monoclinic C10H4N2S2 (P21/c), ε_biax = +3% in the (010) plane, all other strains zero | r²SCAN+D3(BJ) | effective mass of electrons: 2.77 m₀
orthorhombic ordered Ba0.25Sr0.75TiO3 (Amm2), constrained to the BaSr3Zr4O12 lattice | DFT-PBEsol | effective mass of electrons: 0.73 m₀
Y4Hf3Si3O18 (Cm), on the lattice of Y4Hf3Ti3O18 | r²SCAN+rVV10 | effective mass of electrons: 1.16 m₀
triclinic C16H11ClO (P1), ε_biax = +1% in the (001) plane, all other strains zero | r²SCAN+D3(BJ)-ATM (remark: doubtful) | effective mass of electrons: 6.11 m₀
monoclinic tellurium(IV) oxide (C2/c), [100]–[010] shear strain: +4.5% | rev-vdW-DF2 | effective mass of electrons: 0.44 m₀
C10H4Cl5NO2S (P-1), -3% uniaxial strain along [001], other dimensions held | BEEF-vdW | effective mass of electrons: 5.05 m₀
C4H10F4GeS2 (P21/c), at 1.5 GPa | PBEsol+D3(BJ) (remark: doubtful) | effective mass of electrons: 3.32 m₀
orthorhombic perovskite magnesium titanium trioxide (Pnma) | DFT-r2SCAN | effective mass of electrons: 0.99 m₀
CdMg5SSe5 (P3m1) | DFT-HSE06 | effective mass of electrons: 0.23 m₀
monoclinic Cs2SnBrCl3I2 (Cm) | DFT-r2SCAN | effective mass of electrons: 0.44 m₀
triclinic C6H12N2PdS4 (P-1), external pressure of 6 GPa | rev-vdW-DF2 (remark: doubtful) | effective mass of electrons: 1.95 m₀
C2H8N2 (P21/c), at 4 GPa | DFT (LDA) | effective mass of electrons: 0.61 m₀
monoclinic Pb4Sn3S6Se (Cm) | DFT-r2SCAN | effective mass of electrons: 0.22 m₀
N (C2/m), at 1 GPa | r²SCAN+D3(BJ) | effective mass of electrons: 1.74 m₀
monoclinic Ba2MnP2O8 (C2/m), under biaxial strain of +0.8% in the (001) plane | DFT-HSE06 | effective mass of electrons: 0.87 m₀
monoclinic Mo3Se2S2Te2 (Cm), external pressure of 3 GPa | rVV10 (remark: doubtful) | effective mass of electrons: 0.63 m₀
tetragonal Cs5AuO2Se (P4/mmm) | MVS | effective mass of electrons: 1.03 m₀
PbCd2SeTe2 (P3m1), at 2 GPa | r²SCAN+SOC | effective mass of electrons: 1.02 m₀
triclinic C6Al2Cl10N2S4 (P-1), external pressure of 4.5 GPa | rVV10 | effective mass of electrons: 1.59 m₀
tetragonal zircon bismuth vanadium tetraoxide (I41/amd), under biaxial strain of -1.2% in the (001) plane | DFT-r2SCAN | effective mass of electrons: 1.18 m₀
C4O2Se4 (P21/c), +1.5% biaxial strain in the (010) plane | r²SCAN+D4 | effective mass of electrons: 2.33 m₀
rhombohedral CS14 (R-3m), external pressure of 1.5 GPa | r²SCAN+D3(BJ) | effective mass of electrons: 0.52 m₀
rhombohedral Ga4B3N6P (R3m) | DFT-PBEsol (remark: doubtful) | effective mass of electrons: 0.57 m₀
hexagonal InGaO3 (P61), ε_[0001] = -3%, uniaxial | DFT-PBEsol | effective mass of electrons: 0.32 m₀
rhombohedral BaReF6 (R-3) | DFT-HSE06 (remark: doubtful) | effective mass of electrons: 3.21 m₀
α-oxygen (O), external pressure of 4.5 GPa | mBJ | effective mass of electrons: 2.01 m₀
triclinic C7H7BrN2S (P-1), external pressure of 2 GPa | r²SCAN+D4 | effective mass of electrons: 2.42 m₀
SiSn (F-43m), -0.75% biaxial strain in the (111) plane | DFT-PBEsol | effective mass of electrons: 0.13 m₀
monoclinic Mg3CrN4 (C2/m) | DFT-PBEsol | effective mass of electrons: 1.10 m₀
orthorhombic ordered Mg0.25Zn0.75S0.25Te0.75 (Amm2), ε_[100] = -2%, uniaxial | BLYP (remark: doubtful: the differences between the cells may be largely numerical noise or rounding) | effective mass of electrons: 0.10 m₀
C5H4O3 (P21/c), at 2 GPa | rVV10 (remark: doubtful) | effective mass of electrons: 2.62 m₀
Ga2TeSe4 (I4/m), -1% uniaxial strain along [001] | DFT-PBEsol | effective mass of electrons: 0.20 m₀